Ge-O bond-breaking step for Ge (cluster model GeH$_{2}$(GeH$_{3}$)-OH) reacting with HF in water, 3 extra explicit H2O, [etchant] = 1 M, associative pathway
functional: ωB97M-V/C-PCM//B3LYP-D4
remark: this method missed its lab check
common logarithm of the transition-state theory (TST) rate per bond per second in 1 molar etchant at 25 °C: 0.4